r2SCAN+rVV10 run on GaC4N2H4I3 (space group P-1) finished: average electron effective mass = 8.60 m₀
DFT-r2SCAN run on La2IrSi2 (space group C2/m) finished: number of 5d electrons per lanthanum atom in filled states = 2.1, normalized first moment of the occupied La 5d projected density of states about EF = -2.39 eV, number of 4f electrons per lanthanum atom in filled states = 0.2, normalized first moment of the occupied La 4f projected density of states about EF = -1.70 eV, number of 5d electrons per iridium atom in filled states = 8.0, normalized first moment of the occupied Ir 5d projected density of states about EF = -2.78 eV
DFT-r2SCAN run on ZnCdNa4Si4O12 (space group C2) finished: average net Bader charge per Na atom = 0.89 e, average net Bader charge per Cd atom = 1.28 e, average net Bader charge per Zn atom = 1.33 e, average net Bader charge per Si atom = 3.32 e, average net Bader charge per O atom = -1.62 e
r2SCAN+rVV10 shifted to the HSE06 gap run on K2ZnSbH (space group P21/m) finished: long-wavelength refractive index = 2.44, electronic contribution to the dielectric constant = 5.93, real refractive index (589 nm) = 2.97, long-wavelength birefringence = 0.521, 589 nm birefringence = 1.022, direct-transition absorption onset at α = 1 × 10⁴ cm⁻¹ = 2.42 eV
DFT-r2SCAN run on Ba2PuTaO6 (space group C2/m) finished: mass per unit volume = 8.40 g/cm³
r2SCAN with spin–orbit coupling run on V4InCuS8 (space group I-4m2) finished: orbital magnetic moment of vanadium with spins along c = -0.026 Bohr magnetons, orbital magnetic moment of vanadium with spins along the a axis = -0.020 Bohr magnetons
r2SCAN+rVV10 shifted to the HSE06 gap run on KLiBr2 (space group Cmcm) finished: long-wavelength refractive index = 1.66, electronic contribution to the dielectric constant = 2.76, real refractive index (589 nm) = 1.69, long-wavelength birefringence = 0.008, 589 nm birefringence = 0.007, Abbe number (νd) = 39
DFT-r2SCAN run on VCeO4F (space group C2/m) finished: splitting of the top two valence bands = 0.22 eV
r2SCAN+U run on MnMgF4 (space group Cmmm) finished: Mn magnetic moment = 4.27 Bohr magnetons
DFT-r2SCAN run on Mg2BiO4 (space group C2/m) finished: K0 = 116 GPa
r2SCAN+rVV10 run on PuAc2K3S6 (space group C2/m) finished: net magnetic moment μ = 0.42 μ_B/atom
DFT-r2SCAN run on Zn2Ag15Y2 (space group R-3m) finished: volume-normalised absorption cross-section of a small spherical particle in water over 400–700 nm = 32 μm²/μm³, volume-normalised absorption cross-section of a small spherical particle in water over 700–1350 nm = 2.4 μm²/μm³